[RPBE ΔSCF on r²SCAN+rVV10 geometries] clean Ru(0001), Cl atom (bonded to 3 Ru of the surface) of the adsorbed product of the step TiCl4 → TiCl3* + Cl*, at a coverage of 0.99/nm² (remark: its lab check passed, but had no case like this; the product may have lower forms): Cl 2p3/2 binding energy (referenced to the Fermi level, calibrated to one measured line) = 198.98 eV
[r²SCAN ΔSCF on r²SCAN+rVV10 geometries] a-SiO2 with OH coverage of 4.1 nm⁻², Cl atom (in Cl4Si2; bonded to Si; one of 4 alike) of the adsorbed product of the step O-H* + O-Si(SiCl3)Cl2* → (O)2Si(SiCl3)Cl* + HCl (earlier: Si2Cl6 binds at O-H and loses Cl as HCl; SiCl3 = trichlorosilyl), at a coverage of 0.69/nm² (remark: its lab check passed, but had no case like this; one small patch, and a learned potential made the glass; the surface is metastable, as it has a lower form; the product may have lower forms): Cl 2p3/2 XPS binding energy referred to the vacuum level of the surface before adsorption and calibrated to a single measured peak = 205.74 eV